{"formula": "tetragonal Sr2GaNbO6", "sg": "No. 87", "case": "free holes", "xc": "r2SCAN+SOC", "highest power factor over relaxation time (300 K) [×10¹⁰ W/(m K² s)]": 30, "highest power factor over relaxation time (600 K) [×10¹⁰ W/(m K² s)]": 60, "highest power factor over relaxation time (900 K) [×10¹⁰ W/(m K² s)]": 75}
{"formula": "orthorhombic Sr3Al2Ge2", "sg": "No. 71", "case": "conduction-band electrons", "xc": "r2SCAN+SOC", "remark": "The undoped crystal's own electrons and holes change the coefficient by 10 μV/K or more up to 10²¹ per cm³ at 300 K, up to 10²¹ at 600 K and up to 10²¹ at 900 K, and the second set's often at heavier doping and lower temperature too. Those values hang on the overlap, and on giving electrons and holes the same relaxation time. r2SCAN can close a real gap. HSE06 gives these bands no gap", "highest power factor over relaxation time (300 K) [×10¹⁰ W/(m K² s)]": 0.041, "highest power factor over relaxation time (600 K) [×10¹⁰ W/(m K² s)]": 0.25, "highest power factor over relaxation time (900 K) [×10¹⁰ W/(m K² s)]": 0.77}
{"formula": "wurtzite-stannite Ag2HgSnSe4", "case": "free holes", "xc": "r2SCAN+SOC", "remark": "The undoped crystal's own electrons and holes change the coefficient by 10 μV/K or more up to 10¹⁹ per cm³ at 300 K, up to 10²⁰ at 600 K and up to 10²⁰ at 900 K, and the second set's often at heavier doping and lower temperature too. Those values, of which some even have their sign reversed, hang on the gap, and on giving electrons and holes the same relaxation time. r2SCAN usually makes a gap too narrow. HSE06 gives these bands a gap of 0.41 eV", "highest power factor over relaxation time (with a coefficient of at least 100 microvolt per K, 300 K) [×10¹⁰ W/(m K² s)]": 4.0, "highest power factor over relaxation time (with a coefficient of at least 100 microvolt per K, 600 K) [×10¹⁰ W/(m K² s)]": 17}
{"formula": "trigonal AgZnRhF6", "sg": "No. 163", "case": "free holes", "xc": "r2SCAN+SOC", "remark": "The holes are so heavy that they may hop rather than move in bands, which the calculation assumes", "highest power factor over relaxation time (300 K) [×10¹⁰ W/(m K² s)]": 12, "highest power factor over relaxation time (600 K) [×10¹⁰ W/(m K² s)]": 14, "highest power factor over relaxation time (900 K) [×10¹⁰ W/(m K² s)]": 14}
{"formula": "orthorhombic In3(BF4)F2", "sg": "No. 63", "case": "conduction-band electrons", "xc": "HSE06+SOC", "highest power factor over relaxation time (300 K) [×10¹⁰ W/(m K² s)]": 10, "highest power factor over relaxation time (600 K) [×10¹⁰ W/(m K² s)]": 26, "highest power factor over relaxation time (900 K) [×10¹⁰ W/(m K² s)]": 43}
{"formula": "monoclinic Ba2Pt3O8", "sg": "No. 12", "case": "free holes", "xc": "r2SCAN+SOC", "remark": "The undoped crystal's own electrons and holes change the coefficient by 10 μV/K or more up to 10¹⁸ per cm³ at 900 K, and the second set's often at heavier doping and lower temperature too. Those values hang on the gap, and on giving electrons and holes the same relaxation time. r2SCAN usually makes a gap too narrow. HSE06 gives these bands a gap of 2.56 eV", "highest power factor over relaxation time (300 K) [×10¹⁰ W/(m K² s)]": 7.5, "highest power factor over relaxation time (600 K) [×10¹⁰ W/(m K² s)]": 15, "highest power factor over relaxation time (900 K) [×10¹⁰ W/(m K² s)]": 18}
{"formula": "monoclinic RhTeCl", "sg": "No. 12", "case": "conduction-band electrons", "xc": "HSE06+SOC", "highest power factor over relaxation time (with a coefficient of at least 100 microvolt per K, 300 K) [×10¹⁰ W/(m K² s)]": 27}
{"formula": "hexagonal Ba3(BO3)(PO4)", "sg": "No. 186", "case": "free holes", "xc": "HSE06+SOC", "highest power factor over relaxation time (300 K) [×10¹⁰ W/(m K² s)]": 7.2, "highest power factor over relaxation time (600 K) [×10¹⁰ W/(m K² s)]": 12, "highest power factor over relaxation time (900 K) [×10¹⁰ W/(m K² s)]": 15}
{"formula": "Pb3ZrTi2O9", "sg": "Cm", "case": "electrons", "xc": "HSE06+SOC", "highest power factor over relaxation time (300 K) [×10¹⁰ W/(m K² s)]": 15, "highest power factor over relaxation time (600 K) [×10¹⁰ W/(m K² s)]": 33, "highest power factor over relaxation time (900 K) [×10¹⁰ W/(m K² s)]": 46}
{"formula": "orthorhombic SrLaScO4", "sg": "No. 36", "case": "free holes", "xc": "r2SCAN+SOC", "highest power factor over relaxation time (300 K) [×10¹⁰ W/(m K² s)]": 9.7, "highest power factor over relaxation time (600 K) [×10¹⁰ W/(m K² s)]": 20, "highest power factor over relaxation time (900 K) [×10¹⁰ W/(m K² s)]": 23}
{"formula": "PtS-type platinum monoxide", "case": "conduction-band electrons", "xc": "r2SCAN+SOC", "remark": "The undoped crystal's own electrons and holes change the coefficient by 10 μV/K or more up to 10²⁰ per cm³ at 300 K, up to 10²¹ at 600 K and up to 10²¹ at 900 K, and the second set's often at heavier doping and lower temperature too. Those values, of which some even have their sign reversed, hang on the overlap, and on giving electrons and holes the same relaxation time. r2SCAN can close a real gap", "highest power factor over relaxation time (300 K) [×10¹⁰ W/(m K² s)]": 6.4, "highest power factor over relaxation time (600 K) [×10¹⁰ W/(m K² s)]": 21, "highest power factor over relaxation time (900 K) [×10¹⁰ W/(m K² s)]": 21}
{"formula": "cubic BaSrHfSnO6", "sg": "No. 216", "case": "free holes", "xc": "r2SCAN+SOC", "highest power factor over relaxation time (300 K) [×10¹⁰ W/(m K² s)]": 33, "highest power factor over relaxation time (600 K) [×10¹⁰ W/(m K² s)]": 59, "highest power factor over relaxation time (900 K) [×10¹⁰ W/(m K² s)]": 71}
{"formula": "tetragonal Al2SbAs", "sg": "No. 115", "case": "conduction-band electrons", "xc": "HSE06+SOC", "highest power factor over relaxation time (300 K) [×10¹⁰ W/(m K² s)]": 4.5, "highest power factor over relaxation time (600 K) [×10¹⁰ W/(m K² s)]": 18, "highest power factor over relaxation time (900 K) [×10¹⁰ W/(m K² s)]": 41}
{"formula": "Na2CdCl4", "sg": "Pbam", "case": "electrons", "xc": "HSE06+SOC", "highest power factor over relaxation time (300 K) [×10¹⁰ W/(m K² s)]": 2.7, "highest power factor over relaxation time (600 K) [×10¹⁰ W/(m K² s)]": 7.3, "highest power factor over relaxation time (900 K) [×10¹⁰ W/(m K² s)]": 13}
{"formula": "monoclinic La5O2NS4", "sg": "No. 12", "case": "free holes", "xc": "r2SCAN+SOC", "highest power factor over relaxation time (300 K) [×10¹⁰ W/(m K² s)]": 5.7, "highest power factor over relaxation time (600 K) [×10¹⁰ W/(m K² s)]": 7.3, "highest power factor over relaxation time (900 K) [×10¹⁰ W/(m K² s)]": 7.9}
{"formula": "MgCd2Te3", "sg": "Cc", "case": "electrons", "xc": "HSE06+SOC", "highest power factor over relaxation time (300 K) [×10¹⁰ W/(m K² s)]": 1.5, "highest power factor over relaxation time (600 K) [×10¹⁰ W/(m K² s)]": 4.0, "highest power factor over relaxation time (900 K) [×10¹⁰ W/(m K² s)]": 7.1}